Crystal	Space group	Case	Functional	Remark	Result
wurtzite GaN	P63mc	Ca on Ga's site next to Sn on Ga's site, charge 0	DFT (r2SCAN)	such values missed their lab check	initial-state N 1s binding-energy shift from the perfect crystal (one atom 4.5 Å from the defect's centre) 0.13 eV
β-silicon nitride	-	Hf–vacancy defect pair (Hf_Si–V_N), charge -1, on the N site with 3 Si at 1.73 Å	DFT (r2SCAN)	such values missed their lab check	initial-state N 1s binding-energy shift from the perfect crystal (one atom 2.4 Å from the defect's centre) -1.38 eV; initial-state N 1s binding-energy shift from the perfect crystal (mean over 2 atoms 2.5 Å from the defect's centre) -1.29 eV; initial-state N 1s binding-energy shift from the perfect crystal (one atom 2.8 Å from the defect's centre, the lower in value of 2 sorts there) -0.44 eV; initial-state N 1s binding-energy shift from the perfect crystal (mean over 2 atoms 2.8 Å from the defect's centre, the higher in value of 2 sorts there) 0.10 eV; initial-state N 1s binding-energy shift from the perfect crystal (mean over 2 atoms 3.2 Å from the defect's centre) -0.76 eV; initial-state N 1s binding-energy shift from the perfect crystal (mean over 2 atoms 3.3 Å from the defect's centre) -0.50 eV
h-boron nitride	-	O–O defect pair (O_N–O_N), at the measured lattice, charge 0	DFT (r2SCAN)	such values missed their lab check	initial-state N 1s binding-energy shift from the perfect crystal (one atom 2.1 Å from the defect's centre) 0.01 eV; initial-state N 1s binding-energy shift from the perfect crystal (one atom 2.4 Å from the defect's centre) 0.13 eV; initial-state N 1s binding-energy shift from the perfect crystal (one atom 3.0 Å from the defect's centre) 0.01 eV; initial-state N 1s binding-energy shift from the perfect crystal (one atom 3.1 Å from the defect's centre) 0.26 eV; initial-state N 1s binding-energy shift from the perfect crystal (one atom 3.4 Å from the defect's centre) 0.38 eV; initial-state N 1s binding-energy shift from the perfect crystal (one atom 3.5 Å from the defect's centre) 0.04 eV